{"compound": "Zn₄CaTe₅", "space_group": "No. 119", "method": "r2SCAN+rVV10", "net magnetization [μB per atom]": 0.00}
{"compound": "Zn₂TiZr", "space_group": "No. 123", "method": "DFT-r2SCAN", "bulk elastic modulus [GPa]": 119}
{"compound": "Bi₂TeS₂", "space_group": "No. 166", "system": "temperature: 600, bands: hse06, carriers: electrons, doping: 19", "method": "strained cells' stresses (r2SCAN+rVV10)", "longitudinal modulus used as AMSET input [GPa]": 60}
{"compound": "FeLaCaSbO₆", "space_group": "No. 1", "method": "r2SCAN+U", "cell volume per atom [Å³ per atom]": 12.7}
{"compound": "Bi2TiO5", "space_group": "Cmc21", "method": "DFT-HSE06", "calculated Eg^dir [eV]": 3.92, "calculated band gap including spin-orbit coupling [eV]": 3.60}
{"compound": "GaSi₂Sb", "space_group": "No. 122", "system": "temperature: 300", "method": "Boltzmann equation in PBEsol", "PBEsol-BTE ⟨κ_lat⟩ at 300 K [W/(m K)]": 42.92, "smallest principal value of the PBEsol BTE lattice thermal conductivity tensor at 300 K [W/(m K)]": 39.58, "κL,max/κL,min at 300 K from the PBEsol phonon BTE": 1.13, "mean relative phonon linewidth at 300 K (BTE, PBEsol) [%]": 0.30, "interband tunnelling share of κ_lat at 300 K (Boltzmann equation, PBEsol functional) [%]": 0.38}
{"compound": "TiYSbO₆", "space_group": "No. 149", "method": "DFT-HSE06", "calculated Eg [eV]": 4.64}
{"compound": "AlSc₂B₆", "space_group": "No. 55", "method": "time-dependent r2SCAN", "main EELS peak energy (TDDFT) [eV]": 21.5}
{"compound": "Cu₃Tb₇Te₁₂", "space_group": "No. 1", "method": "DFT-HSE06", "remark": "4f levels left out", "calculated Eg^dir [eV]": 1.67, "calculated band gap including spin-orbit coupling [eV]": 0.64}
{"compound": "dicalcium stannate", "space_group": "No. 55", "method": "G0W0 with the Bethe-Salpeter equation (from r2SCAN)", "calculated Eg^opt (G0W0+BSE) [eV]": 4.83, "lowest direct exciton energy (G0W0+BSE) [eV]": 4.86, "calculated Eb of the optical-gap exciton [eV]": 0.35, "expt.": "band gap = 5.05 eV"}
{"compound": "Ti3Mn", "space_group": "Immm", "system": "(010) surface, no spin", "method": "DFT-r2SCAN", "surface energy γ [J/m²]": 2.26}
{"compound": "Ni2Ge3O8", "space_group": "C2/m", "method": "r2SCAN+U", "bulk elastic modulus [GPa]": 169}